Relaxed structures from a DFT study of Ru on Mo's site at the ⟨100⟩ edge dislocation in Mo (Im-3m)

They can include metastable forms and reference structures, such as a clean host or a free molecule. Learned potentials proposed many of the starting structures, and made any amorphous part.

The defect in the dipole's cell (Mo587Ru), relaxed in PBEsol with the first 380 atoms held:
588
Lattice="33.1361 0 0 0.0801 30.9729 2.2131 0 0 8.8525" pbc="T T T"
Mo 2.434 0.115 2.214
Mo 15.677 0.063 2.215
Mo 5.752 0.269 2.214
Mo 12.323 0.321 2.215
Mo 9.05 0.395 2.215
Mo 23.997 1.814 2.214
Mo 20.755 1.873 2.214
Mo 27.247 1.895 2.215
Mo 30.522 2.029 2.214
Mo 17.471 2.063 2.214
Mo 0.67 2.172 2.214
Mo 3.99 2.324 2.214
Mo 14.122 2.3 2.215
Mo 7.349 2.524 2.214
Mo 10.694 2.629 2.215
Mo 22.416 4.029 2.215
Mo 25.617 4.036 2.215
Mo 19.206 4.133 2.215
Mo 28.83 4.128 2.214
Mo 15.973 4.303 2.215
Mo 32.056 4.253 2.214
Mo 2.166 4.386 2.214
Mo 5.458 4.538 2.214
Mo 12.685 4.525 2.216
Mo 8.857 4.796 2.215
Mo 24.039 6.228 2.215
Mo 20.884 6.273 2.215
Mo 27.196 6.273 2.215
Mo 17.724 6.394 2.215
Mo 30.359 6.372 2.214
Mo 0.39 6.494 2.215
Mo 3.573 6.622 2.215
Mo 11.289 6.626 2.218
Mo 14.548 6.554 2.215
Mo 6.757 6.777 2.215
Mo 19.416 8.543 2.215
Mo 22.511 8.459 2.215
Mo 25.614 8.457 2.215
Mo 28.721 8.528 2.214
Mo 31.82 8.642 2.214
Mo 16.344 8.687 2.215
Mo 1.76 8.773 2.214
Mo 13.34 8.846 2.216
Mo 4.787 8.926 2.214
Mo 7.712 9.121 2.216
Mo 10.466 9.086 2.216
Mo 21.018 10.728 2.215
Mo 24.078 10.677 2.214
Mo 27.144 10.715 2.214
Mo 30.202 10.817 2.214
Mo 17.98 10.856 2.215
Mo 0.104 10.951 2.214
Mo 14.979 11.032 2.215
Mo 3.113 11.105 2.214
Mo 12.019 11.245 2.215
Mo 6.087 11.284 2.215
Mo 9.059 11.44 2.216
Mo 31.664 13.139 2.214
Mo 16.539 13.212 2.215
Mo 1.531 13.295 2.214
Mo 13.554 13.409 2.215
Mo 4.524 13.46 2.214
Mo 7.526 13.598 2.215
Mo 10.556 13.59 2.215
Mo 33.128 15.487 2.214
Mo 2.993 15.645 2.214
Mo 6.005 15.781 2.215
Mo 9.036 15.83 2.215
Mo 12.066 15.757 2.214
Mo 1.456 17.835 2.215
Mo 13.58 17.935 2.214
Mo 4.477 17.969 2.215
Mo 10.555 18.044 2.214
Mo 7.514 18.054 2.215
Mo 2.918 20.157 2.215
Mo 12.102 20.246 2.214
Mo 5.977 20.26 2.215
Mo 9.043 20.297 2.214
Mo 4.4 22.446 2.214
Mo 7.506 22.517 2.214
Mo 10.61 22.515 2.213
Mo 2.761 24.602 2.214
Mo 5.925 24.702 2.214
Mo 9.081 24.747 2.214
Mo 12.236 24.702 2.214
Mo 1.064 26.721 2.214
Mo 4.29 26.847 2.214
Mo 13.915 26.841 2.214
Mo 7.504 26.938 2.214
Mo 10.705 26.945 2.214
Mo 32.45 28.802 2.214
Mo 2.599 28.945 2.214
Mo 15.65 28.911 2.214
Mo 5.874 29.08 2.214
Mo 12.366 29.101 2.214
Mo 9.124 29.161 2.214
Mo 17.444 30.911 2.214
Mo 30.687 30.859 2.214
Mo 0.778 0.038 4.427
Mo 4.091 0.192 4.427
Mo 13.983 0.196 4.428
Mo 7.407 0.346 4.428
Mo 10.68 0.395 4.428
Mo 22.375 1.824 4.427
Mo 25.617 1.842 4.427
Mo 19.115 1.961 4.427
Mo 28.881 1.958 4.428
Mo 32.161 2.1 4.427
Mo 2.322 2.247 4.427
Mo 15.801 2.174 4.428
Mo 5.661 2.414 4.427
Mo 12.339 2.514 4.428
Mo 9 2.595 4.428
Mo 24.013 4.018 4.428
Mo 20.811 4.069 4.428
Mo 27.222 4.077 4.428
Mo 17.583 4.215 4.428
Mo 30.44 4.188 4.428
Mo 0.538 4.319 4.428
Mo 14.342 4.405 4.428
Mo 3.791 4.456 4.427
Mo 7.144 4.661 4.428
Mo 10.455 4.899 4.429
Mo 22.459 6.238 4.428
Mo 25.615 6.241 4.428
Mo 19.301 6.326 4.428
Mo 28.774 6.317 4.427
Mo 31.938 6.432 4.428
Mo 16.128 6.475 4.428
Mo 1.97 6.557 4.427
Mo 12.932 6.615 4.43
Mo 5.148 6.69 4.428
Mo 8.415 6.878 4.427
Mo 24.06 8.447 4.428
Mo 20.96 8.493 4.428
Mo 27.167 8.486 4.428
Mo 17.872 8.609 4.428
Mo 30.271 8.582 4.427
Mo 0.225 8.705 4.427
Mo 3.281 8.844 4.428
Mo 14.824 8.769 4.429
Mo 11.86 8.926 4.429
Mo 6.259 9.002 4.428
Mo 9.098 9.301 4.43
Mo 22.546 10.692 4.428
Mo 25.611 10.685 4.427
Mo 19.496 10.786 4.428
Mo 28.675 10.76 4.427
Mo 16.474 10.94 4.428
Mo 31.725 10.88 4.427
Mo 1.613 11.026 4.427
Mo 13.495 11.123 4.428
Mo 4.602 11.191 4.428
Mo 7.555 11.398 4.428
Mo 10.557 11.389 4.429
Mo 0.031 13.216 4.427
Mo 15.046 13.31 4.428
Mo 3.028 13.378 4.427
Mo 6.022 13.54 4.428
Mo 12.062 13.508 4.428
Mo 9.043 13.622 4.428
Mo 1.492 15.567 4.427
Mo 4.498 15.715 4.428
Mo 13.567 15.676 4.427
Mo 7.518 15.821 4.428
Mo 10.553 15.811 4.428
Mo 2.965 17.906 4.428
Mo 5.994 18.022 4.428
Mo 12.071 18.002 4.427
Mo 9.035 18.062 4.428
Mo 4.446 20.214 4.428
Mo 7.51 20.289 4.427
Mo 10.575 20.283 4.427
Mo 2.85 22.392 4.428
Mo 5.954 22.488 4.427
Mo 9.06 22.527 4.427
Mo 12.161 22.481 4.427
Mo 4.346 24.657 4.427
Mo 7.506 24.734 4.427
Mo 10.661 24.736 4.427
Mo 2.68 26.786 4.427
Mo 5.898 26.898 4.427
Mo 12.31 26.905 4.427
Mo 9.107 26.956 4.427
Mo 0.96 28.874 4.427
Mo 4.24 29.016 4.427
Mo 14.005 29.014 4.428
Mo 7.503 29.132 4.427
Mo 10.745 29.151 4.428
Mo 32.342 30.936 4.427
Mo 2.434 0.115 6.641
Mo 15.677 0.063 6.641
Mo 5.753 0.269 6.64
Mo 12.323 0.321 6.641
Mo 9.05 0.395 6.641
Mo 23.997 1.814 6.641
Mo 20.755 1.873 6.64
Mo 27.247 1.895 6.641
Mo 30.522 2.029 6.641
Mo 17.471 2.063 6.641
Mo 0.67 2.172 6.641
Mo 3.99 2.324 6.64
Mo 14.122 2.3 6.641
Mo 7.349 2.524 6.641
Mo 10.694 2.629 6.641
Mo 22.416 4.029 6.641
Mo 25.617 4.036 6.641
Mo 19.206 4.133 6.641
Mo 28.83 4.128 6.641
Mo 15.973 4.303 6.641
Mo 32.056 4.253 6.641
Mo 2.166 4.386 6.641
Mo 5.458 4.538 6.64
Mo 12.685 4.525 6.642
Mo 8.857 4.797 6.641
Mo 24.039 6.228 6.641
Mo 20.884 6.273 6.641
Mo 27.196 6.273 6.641
Mo 17.724 6.394 6.641
Mo 30.359 6.372 6.64
Mo 0.39 6.494 6.641
Mo 3.573 6.622 6.641
Mo 11.289 6.626 6.643
Mo 14.548 6.554 6.642
Mo 6.757 6.777 6.641
Mo 19.416 8.543 6.641
Mo 22.511 8.459 6.641
Mo 25.614 8.457 6.641
Mo 28.721 8.528 6.641
Mo 31.82 8.642 6.64
Mo 16.344 8.687 6.642
Mo 1.76 8.773 6.64
Mo 13.34 8.846 6.643
Mo 4.787 8.926 6.641
Mo 7.712 9.121 6.642
Mo 10.466 9.086 6.643
Mo 21.018 10.728 6.641
Mo 24.078 10.677 6.641
Mo 27.144 10.715 6.64
Mo 30.202 10.817 6.64
Mo 17.98 10.856 6.641
Mo 0.104 10.951 6.64
Mo 14.979 11.032 6.641
Mo 3.113 11.105 6.64
Mo 12.019 11.245 6.641
Mo 6.087 11.284 6.641
Mo 9.059 11.44 6.642
Mo 31.664 13.139 6.64
Mo 16.539 13.212 6.641
Mo 1.531 13.295 6.64
Mo 13.554 13.409 6.641
Mo 4.524 13.46 6.64
Mo 7.526 13.598 6.641
Mo 10.556 13.59 6.641
Mo 33.128 15.487 6.64
Mo 2.993 15.645 6.641
Mo 6.005 15.781 6.641
Mo 9.036 15.83 6.641
Mo 12.066 15.757 6.641
Mo 1.456 17.835 6.641
Mo 13.58 17.935 6.64
Mo 4.477 17.969 6.641
Mo 10.555 18.044 6.64
Mo 7.514 18.054 6.641
Mo 2.918 20.157 6.641
Mo 12.102 20.246 6.64
Mo 5.977 20.26 6.641
Mo 9.043 20.297 6.64
Mo 4.4 22.446 6.641
Mo 7.506 22.517 6.64
Mo 10.61 22.515 6.64
Mo 2.761 24.602 6.641
Mo 5.925 24.702 6.64
Mo 9.081 24.747 6.64
Mo 12.236 24.702 6.64
Mo 1.064 26.721 6.64
Mo 4.29 26.847 6.64
Mo 13.915 26.841 6.64
Mo 7.504 26.938 6.64
Mo 10.705 26.945 6.64
Mo 32.45 28.802 6.641
Mo 2.599 28.945 6.64
Mo 15.65 28.911 6.64
Mo 5.874 29.08 6.64
Mo 12.366 29.101 6.641
Mo 9.124 29.161 6.64
Mo 17.444 30.911 6.64
Mo 30.687 30.859 6.641
Mo 0.778 0.038 8.854
Mo 4.091 0.192 8.854
Mo 13.983 0.196 8.854
Mo 7.407 0.346 8.854
Mo 10.68 0.395 8.855
Mo 22.375 1.824 8.854
Mo 25.617 1.842 8.854
Mo 19.115 1.961 8.854
Mo 28.881 1.958 8.855
Mo 32.161 2.1 8.854
Mo 2.322 2.247 8.854
Mo 15.801 2.174 8.855
Mo 5.661 2.414 8.854
Mo 12.339 2.514 8.855
Mo 9 2.595 8.855
Mo 24.013 4.018 8.855
Mo 20.811 4.069 8.854
Mo 27.222 4.077 8.854
Mo 17.583 4.215 8.854
Mo 30.44 4.188 8.854
Mo 0.538 4.319 8.854
Mo 14.341 4.405 8.855
Mo 3.791 4.456 8.854
Mo 7.144 4.661 8.855
Mo 10.456 4.897 8.856
Mo 22.459 6.238 8.855
Mo 25.615 6.241 8.855
Mo 19.301 6.326 8.855
Mo 28.774 6.317 8.854
Mo 31.938 6.432 8.855
Mo 16.128 6.475 8.855
Mo 1.97 6.557 8.854
Mo 12.932 6.615 8.857
Mo 5.148 6.69 8.855
Mo 8.415 6.878 8.854
Mo 24.06 8.447 8.855
Mo 20.96 8.493 8.855
Mo 27.167 8.486 8.854
Mo 17.872 8.609 8.855
Mo 30.271 8.582 8.854
Mo 0.225 8.705 8.854
Mo 3.281 8.844 8.854
Mo 14.824 8.769 8.856
Mo 11.86 8.926 8.856
Mo 6.259 9.002 8.855
Mo 9.098 9.301 8.856
Mo 22.546 10.692 8.854
Mo 25.611 10.685 8.854
Mo 19.496 10.786 8.855
Mo 28.675 10.76 8.854
Mo 16.474 10.94 8.855
Mo 31.725 10.88 8.854
Mo 1.613 11.026 8.854
Mo 13.495 11.123 8.855
Mo 4.602 11.192 8.854
Mo 7.555 11.398 8.854
Mo 10.557 11.389 8.855
Mo 0.031 13.216 8.854
Mo 15.046 13.31 8.855
Mo 3.028 13.378 8.854
Mo 6.022 13.54 8.855
Mo 12.062 13.508 8.855
Mo 9.043 13.622 8.855
Mo 1.492 15.567 8.854
Mo 4.498 15.715 8.855
Mo 13.567 15.676 8.854
Mo 7.518 15.821 8.855
Mo 10.553 15.811 8.854
Mo 2.965 17.906 8.854
Mo 5.994 18.022 8.855
Mo 12.071 18.002 8.854
Mo 9.035 18.062 8.854
Mo 4.446 20.214 8.854
Mo 7.51 20.289 8.854
Mo 10.575 20.283 8.854
Mo 2.85 22.392 8.854
Mo 5.954 22.488 8.854
Mo 9.06 22.527 8.854
Mo 12.161 22.481 8.854
Mo 4.346 24.657 8.854
Mo 7.506 24.734 8.854
Mo 10.661 24.736 8.853
Mo 2.68 26.786 8.854
Mo 5.898 26.898 8.854
Mo 12.31 26.905 8.854
Mo 9.107 26.956 8.854
Mo 0.96 28.874 8.854
Mo 4.24 29.016 8.854
Mo 14.005 29.014 8.854
Mo 7.503 29.132 8.854
Mo 10.745 29.151 8.854
Mo 32.342 30.936 8.854
Mo 22.565 12.932 2.214
Mo 25.606 12.921 2.214
Mo 19.54 13.042 2.215
Mo 28.643 13.006 2.214
Mo 24.084 15.145 2.215
Mo 21.054 15.22 2.215
Mo 27.116 15.189 2.215
Mo 30.129 15.329 2.215
Mo 18.055 15.395 2.215
Mo 15.067 15.585 2.214
Mo 22.565 17.39 2.212
Mo 25.594 17.374 2.214
Mo 28.596 17.514 2.215
Mo 19.571 17.576 2.214
Mo 31.589 17.68 2.214
Mo 16.585 17.768 2.214
Mo 24.067 19.541 2.194
Mo 21.119 19.75 2.208
Mo 27.03 19.687 2.21
Mo 18.153 19.949 2.212
Mo 30.004 19.87 2.213
Mo 33.014 20.024 2.215
Mo 15.146 20.12 2.214
Mo 22.692 21.934 2.21
Mo 25.404 21.859 2.236
Mo 28.318 22.049 2.215
Mo 19.811 22.133 2.212
Mo 31.353 22.202 2.214
Mo 1.298 22.333 2.213
Mo 16.788 22.288 2.213
Mo 13.709 22.43 2.212
Mo 26.336 24.191 2.207
Mo 21.821 24.347 2.229
Mo 29.537 24.35 2.212
Mo 18.575 24.421 2.212
Mo 32.726 24.48 2.214
Mo 15.398 24.578 2.213
Mo 24.256 26.175 2.215
Mo 27.653 26.431 2.213
Mo 20.426 26.458 2.21
Mo 30.95 26.585 2.213
Mo 17.147 26.67 2.213
Mo 22.426 28.343 2.212
Mo 25.77 28.447 2.212
Mo 29.127 28.647 2.214
Mo 18.995 28.676 2.213
Mo 24.071 30.578 2.214
Mo 20.797 30.655 2.214
Mo 27.367 30.702 2.213
Mo 24.085 12.912 4.427
Mo 21.049 12.974 4.428
Mo 27.127 12.951 4.427
Mo 18.036 13.12 4.428
Mo 30.156 13.067 4.427
Mo 22.568 15.166 4.427
Mo 25.602 15.153 4.427
Mo 19.555 15.305 4.428
Mo 28.623 15.259 4.427
Mo 31.628 15.408 4.427
Mo 16.561 15.49 4.427
Mo 24.078 17.361 4.427
Mo 27.099 17.431 4.427
Mo 21.062 17.474 4.427
Mo 30.093 17.596 4.428
Mo 18.08 17.671 4.427
Mo 33.089 17.759 4.428
Mo 15.088 17.858 4.427
Mo 22.567 19.592 4.426
Mo 25.568 19.577 4.427
Mo 28.518 19.783 4.427
Mo 19.639 19.864 4.426
Mo 31.506 19.949 4.427
Mo 16.655 20.036 4.427
Mo 1.395 20.094 4.428
Mo 13.628 20.189 4.427
Mo 24.028 21.651 4.426
Mo 26.874 21.971 4.427
Mo 21.272 22.07 4.426
Mo 29.844 22.13 4.427
Mo 18.3 22.209 4.426
Mo 32.895 22.27 4.428
Mo 15.252 22.364 4.427
Mo 24.684 24.094 4.428
Mo 27.964 24.285 4.427
Mo 20.179 24.368 4.425
Mo 31.143 24.417 4.428
Mo 1.179 24.542 4.427
Mo 16.993 24.499 4.427
Mo 13.821 24.647 4.427
Mo 22.665 26.072 4.427
Mo 25.967 26.309 4.427
Mo 29.324 26.516 4.427
Mo 18.776 26.573 4.427
Mo 32.58 26.654 4.427
Mo 15.537 26.759 4.427
Mo 24.12 28.382 4.427
Mo 20.78 28.464 4.426
Mo 27.457 28.557 4.428
Mo 30.795 28.725 4.428
Mo 17.317 28.8 4.427
Mo 22.441 30.578 4.427
Mo 25.714 30.626 4.427
Mo 19.138 30.778 4.427
Mo 29.029 30.78 4.428
Mo 22.565 12.932 6.64
Mo 25.606 12.921 6.64
Mo 19.54 13.042 6.641
Mo 28.643 13.006 6.639
Mo 24.084 15.145 6.639
Mo 21.055 15.22 6.639
Mo 27.116 15.189 6.639
Mo 30.129 15.329 6.64
Mo 18.055 15.395 6.641
Mo 15.067 15.585 6.641
Mo 22.565 17.39 6.642
Mo 25.594 17.374 6.641
Mo 28.596 17.514 6.641
Mo 19.571 17.576 6.639
Mo 31.589 17.681 6.641
Mo 16.585 17.767 6.64
Mo 21.119 19.749 6.645
Mo 27.03 19.687 6.644
Mo 18.153 19.949 6.641
Mo 30.004 19.87 6.643
Mo 33.015 20.024 6.641
Mo 15.146 20.12 6.64
Mo 22.692 21.933 6.641
Mo 25.404 21.86 6.617
Mo 28.318 22.049 6.64
Mo 19.811 22.133 6.639
Mo 31.353 22.201 6.641
Mo 1.298 22.333 6.642
Mo 16.788 22.288 6.64
Mo 13.709 22.43 6.641
Mo 26.336 24.192 6.647
Mo 21.82 24.346 6.621
Mo 29.537 24.35 6.642
Mo 18.575 24.421 6.641
Mo 32.726 24.48 6.64
Mo 15.398 24.578 6.64
Mo 24.256 26.175 6.64
Mo 27.653 26.431 6.642
Mo 20.427 26.458 6.641
Mo 30.95 26.586 6.641
Mo 17.147 26.67 6.641
Mo 22.426 28.343 6.642
Mo 25.77 28.447 6.642
Mo 29.127 28.647 6.642
Mo 18.996 28.676 6.641
Mo 24.071 30.579 6.641
Mo 20.797 30.655 6.639
Mo 27.367 30.702 6.642
Mo 24.067 19.542 6.659
Mo 24.085 12.912 8.853
Mo 21.049 12.974 8.854
Mo 27.127 12.951 8.853
Mo 18.036 13.121 8.854
Mo 30.156 13.067 8.853
Mo 22.566 15.165 8.853
Mo 25.602 15.152 8.853
Mo 19.554 15.304 8.854
Mo 28.623 15.258 8.853
Mo 31.628 15.408 8.854
Mo 16.561 15.491 8.854
Mo 24.077 17.348 8.853
Mo 27.106 17.416 8.853
Mo 21.056 17.465 8.853
Mo 30.095 17.595 8.854
Mo 18.077 17.671 8.853
Mo 33.09 17.76 8.854
Mo 15.087 17.859 8.853
Mo 22.557 19.579 8.853
Mo 25.576 19.551 8.854
Mo 28.515 19.785 8.853
Mo 19.638 19.866 8.853
Mo 16.655 20.039 8.853
Mo 31.505 19.952 8.854
Mo 1.395 20.095 8.854
Mo 13.628 20.189 8.853
Ru 24.077 21.606 8.852
Mo 26.814 21.965 8.853
Mo 21.347 22.061 8.852
Mo 29.817 22.13 8.853
Mo 18.331 22.21 8.852
Mo 32.888 22.27 8.854
Mo 15.259 22.364 8.853
Mo 24.595 24.07 8.854
Mo 27.95 24.277 8.853
Mo 20.193 24.354 8.851
Mo 31.141 24.414 8.854
Mo 1.179 24.542 8.853
Mo 16.995 24.497 8.853
Mo 13.821 24.647 8.853
Mo 22.674 26.05 8.853
Mo 25.952 26.292 8.853
Mo 29.319 26.512 8.854
Mo 18.78 26.566 8.853
Mo 32.579 26.653 8.853
Mo 15.538 26.758 8.853
Mo 24.116 28.379 8.853
Mo 20.779 28.465 8.853
Mo 27.448 28.549 8.854
Mo 30.795 28.725 8.854
Mo 17.319 28.8 8.853
Mo 22.442 30.579 8.853
Mo 25.715 30.627 8.854
Mo 19.138 30.779 8.853
Mo 29.029 30.78 8.854
